{"formula": "Rb2K2SeSO6", "sg": "P3m1", "xc": "r2SCAN", "volume [Å³/atom]": 19.8}
{"formula": "Ti2NSb", "sg": "P63/mmc", "xc": "HSE06", "volume [Å³/atom]": 14.2}
{"formula": "AcK2SbTe4", "sg": "P2/m", "xc": "PET-OMat-S (machine-learned potential)", "volume [Å³/atom]": 39.6}
{"formula": "Na2TeSOF4", "sg": "Cm", "xc": "r2SCAN", "volume [Å³/atom]": 16.9}